First-principles data

GaAl4As5 in Cm, no. 8, Si-on-As substitution (next to 3 Al and 1 Ga), 1 in 15 by DFT (PBEsol) → substitution energy E_sub 1.86 eV
InGaAl4N6 in Cm, no. 8, O-on-N substitution (site 1 of 6), 1 in 24 by r²SCAN+rVV10 → substitution energy E_sub -0.47 eV
Na2TaO3 in C2/m, no. 12, Pb-on-Na substitution (site 2 of 3), 1 in 12 by DFT (r2SCAN) → substitution energy E_sub 4.88 eV
Zr2Si in I4/mcm, no. 140, Hf-on-Zr substitution, 1 in 16 by MACE-MPA-0 (machine-learned potential) → substitution energy E_sub 0.04 eV
D03 Fe3Al, In-on-Al substitution, 1 in 8 by DFT (r2SCAN) (remark: doubtful: it includes the strain energy of another functional's geometry) → substitution energy E_sub 1.47 eV
TaMoS2Se2 in P3m1, Sb substituting for Ta, 1 in 4 by DFT (LDA) (remark: doubtful: it includes the strain energy of another functional's geometry) → substitution energy E_sub 4.43 eV
Ge3C in P-3m1, no. 164, As-on-Ge substitution (next to 4 Ge), 1 in 24 by DFT (LDA) (remark: doubtful: it includes the strain energy of another functional's geometry) → substitution energy E_sub 0.44 eV
ZnSiN2 in R3m, no. 160, Ga-on-Zn substitution, 1 in 7 by PBE+D3(BJ) → substitution energy E_sub 0.13 eV
GaAl4P5 in Cm, no. 8, Cd-on-Al substitution (site 1 of 4), 1 in 12 by DFT (PBE) → substitution energy E_sub 2.05 eV
GaAlP2 in P-4m2, no. 115, Hg-on-Ga substitution, 1 in 8 by PET-OMAD-S (machine-learned potential) → substitution energy E_sub 1.58 eV
zinc-blende SiGe in F-43m, In substituting for Si, 1 in 16 by DFT (PBEsol) → substitution energy E_sub 0.68 eV
CSiO4 in I41md, no. 109, P-on-O substitution (1-fold site), 1 in 16 by SevenNet-0 (machine-learned potential) → substitution energy E_sub 4.76 eV
hcp Au in P63/mmc, Pt substituting for Au, 1 in 36 by vdW-DF-cx (remark: doubtful: it includes the strain energy of another functional's geometry) → substitution energy E_sub 0.07 eV
CuAu-I ordered InGaAs2 in P-4m2, no. 115, Ge-on-As substitution, 1 in 16 by PET-OMAD-S (machine-learned potential) → substitution energy E_sub 0.95 eV
NaCl-type LuSe, Y-on-Lu substitution, 1 in 16 by DFT (PBEsol) (remark: doubtful: it includes the strain energy of another functional's geometry) → substitution energy E_sub -0.47 eV
MoVS3Se in P3m1, Ga substituting for V, 1 in 4 by SevenNet-l3i5 (machine-learned potential) (remark: doubtful: it includes the strain energy of another functional's geometry) → substitution energy E_sub 2.38 eV
Zn2SeTe in P2, no. 3, P-on-Se substitution (site 1 of 2), 1 in 6 by DFT (PBEsol) → substitution energy E_sub 1.34 eV
YSc4N5 in R-3m, no. 166, C-on-N substitution (site 2 of 3), 1 in 15 by DFT (PBEsol) → substitution energy E_sub 4.11 eV
BaTiO3 in Pm, no. 6, La-on-Ba substitution, 1 in 6 by DFT (PBEsol) → substitution energy E_sub -1.36 eV
InGaAlN3 in Cm, Ge substituting for In (site 2 of 2), 1 in 6 by MACE-MPA-0+D3(BJ) (machine-learned potential) → substitution energy E_sub -0.96 eV
InGaBAs3 in P3m1, no. 156, Sn-on-As substitution (next to 3 B and 1 Ga), 1 in 12 by DFT (PBE) → substitution energy E_sub 0.00 eV
Al5P4As in R3m, no. 160, S-on-As substitution, 1 in 4 by DFT (PBEsol) (remark: doubtful: it includes the strain energy of another functional's geometry) → substitution energy E_sub -0.28 eV
ZrNCl, Br substituting for Cl in a sheet, 1 in 8 by MACE-MPA-0 (machine-learned potential) → substitution energy E_sub 0.37 eV
HfSeTe in P3m1, no. 156, Sb-on-Se substitution, 1 in 9 by DFT (LDA) (remark: doubtful: it includes the strain energy of another functional's geometry) → substitution energy E_sub 2.05 eV
TaNb3 in Fm-3m, Zr substituting for Ta, 1 in 8 by DFT (PBE) → substitution energy E_sub 0.34 eV
ZrTiSe4, Sb-on-Se substitution (next to 2 Ti and 1 Zr) in a sheet, 1 in 24 by DFT (r2SCAN) → substitution energy E_sub 2.43 eV
AlNbO4 in Cmmm, no. 65, As-on-O substitution (next to 1 Al and 2 Nb), 1 in 16 by DFT (PBE) (remark: doubtful: it includes the strain energy of another functional's geometry) → substitution energy E_sub 7.75 eV
Sc3In2N5 in C2/m, no. 12, Co-on-In substitution, 1 in 6 by DFT (PBE) → substitution energy E_sub 0.87 eV
BaSrTi2O6 in I4mm, no. 107, N-on-O substitution (6-fold site), 1 in 24 by DFT (PBEsol) → substitution energy E_sub 5.21 eV
Al2GaN3 in I4/mmm, no. 139, O-on-N substitution (next to 2 Al and 4 Ga), 1 in 15 by DFT (r2SCAN) (remark: doubtful: it includes the strain energy of another functional's geometry) → substitution energy E_sub -0.46 eV
Ta2NbC3 in I4/mmm, no. 139, B-on-C substitution (next to 4 Nb and 2 Ta), 1 in 15 by PET-OMat-S (machine-learned potential) → substitution energy E_sub -0.10 eV
NbWAlC in P63mc, Pb substituting for Al, 1 in 8 by DFT (r2SCAN) → substitution energy E_sub 2.09 eV